Computed values

Within DFT-PBE, ScTaPb₂Ge₂ (C2) (biaxial ε∥ = +4.5%, (100) plane) is found to have a longest Ge bond length in the first coordination shell of 3.155 Å and a (100) out-of-plane strain of -3.017 %.
Within DFT-PBEsol, SnGeSi4 (Imm2) (+1% biaxial strain in the (001) plane) is found to have a longest Ge bond length in the first coordination shell of 2.431 Å and a (001) out-of-plane strain of -0.838 %.
Within DFT-r2SCAN, Ti₂NbGe₆ (C222) (biaxial ε∥ = -2%, (010) plane) is found to have a longest Ge bond length in the first coordination shell of 2.882 Å and a (010) out-of-plane strain of 0.889 %.
ordered Sn₀.₁₂₅Si₀.₃₇₅Ge₀.₅ (Amm2) (under uniaxial strain of +2.4% in the [010] direction) was studied in DFT-PBEsol, where its longest Ge bond length in the first coordination shell equals 2.599 Å and its average strain perpendicular to the loading direction equals -0.541 %.
Ge₃C (C2/m) (biaxial ε∥ = +1%, (010) plane) was studied in DFT-r2SCAN, where its longest Ge bond length in the first coordination shell equals 2.159 Å and its (010) out-of-plane strain equals -0.370 %.
Within DFT-r2SCAN, HfGe₃O₈ (Cmmm) (biaxial ε∥ = -1.2%, (001) plane) is found to have a longest Ge bond length in the first coordination shell of 1.932 Å and a (001) out-of-plane strain of 0.806 %.
ordered Ni₂Ge₀.₇₅Si₀.₂₅ (Pmm2) (under uniaxial strain of -0.75% in the [010] direction) was studied in DFT-r2SCAN, where its longest Ge bond length in the first coordination shell equals 2.629 Å and its average strain perpendicular to the loading direction equals 0.164 %.
Within DFT-r2SCAN, alpha-molybdenum digermanide (under uniaxial strain of +2% in the [001] direction) is found to have a longest Ge bond length in the first coordination shell of 3.101 Å and an average strain perpendicular to the loading direction of -0.445 %.